Calculated properties

## ZnInGaO4 in R3m, Rh on Zn's site
DD-RSH-CAM results
zero phonon line (electron capture at charge +2): 2.56 eV
relaxation energy (electron capture at charge +2): 1.30 eV
mean phonon energy (electron capture at charge +2): 76 meV
lower bound on the Huang Rhys factor (electron capture at charge +2): 17.1
classical barrier to nonradiative capture (electron capture at charge +2): 0.30 eV
emission peak if radiative (electron capture at charge +2): 1.26 eV

## hydroxylated α-Al2O3(0001) slab carrying 15.3 bridging OH groups per square nanometer of surface, Cl atom (bonded to Mo; one of 3 alike) of intact adsorbed MoOCl4, adsorbed at an areal density of 0.73/nm²
PBEsol ΔSCF on r²SCAN+rVV10 geometries results
remark: not checked against measurements; a bond of the surface opens; less sure, as electrons probably drifted into a level that the hole pulls down; a charge-transfer final state, so the main line may lie higher
core-level Cl 2p3/2 binding-energy shift (relative to Cl bonded to Mo in gaseous MoOCl4): -3.16 eV

## aqueous-phase Si–Br cleavage through HF attack on a Si(SiH3)3–Br cluster representing silicon after halogen etching, no further explicit waters, etchant at 1 mol/L, direct path with no adduct
ωB97M-V/C-PCM//B3LYP-D4 results
remark: this method missed its lab check
Gibbs energy barrier at 25 °C (largest rise from the reactants or any minimum reached first): 147.1 kJ/mol
log10 of the Eyring rate per bond in s⁻¹ (25 °C, 1 mol/L of etchant): -13.0

## a-InGaO (In:Ga = 3:1), nearest metal to an H on metal at interstitial H (charge -1)
r²SCAN ΔSCF results
remark: not checked against measurements; a learned potential made the glass; without the cell's charged background, about 0.2 eV higher per unit of positive charge; some sites aren't minima in HSE06; some sites include a lasting rearrangement of the glass; most sites probably have a lower form
core-level In 3d binding-energy shift (relative to its element's mean in the defect-free film, mean over 13 sites where that is In): -0.28 eV
core-level In 3d binding-energy shift (relative to its element's mean in the defect-free film, lowest of 13 sites where that is In): -0.56 eV
core-level In 3d binding-energy shift (relative to its element's mean in the defect-free film, highest of 13 sites where that is In): 0.12 eV
core-level In 3d binding-energy shift (relative to its element's mean in the defect-free film, mean over the 4 sites where it's bonded to 4 O and 1 H): -0.02 eV
core-level In 3d binding-energy shift (relative to its element's mean in the defect-free film, mean over the 8 sites where it's bonded to 5 O and 1 H): -0.41 eV